Calculated properties

Within LDA, C_N in delta′-Ti₂N in I4₁/amd (doped with 25% carbon) is found to have a density of states N(E) averaged over approximately E_F ± 0.4 eV of 0.496 states/eV per atom. PbMg₅Te₂Se₄ in Cm was studied in r2SCAN, where its heat of formation equals -1.13 eV per atom.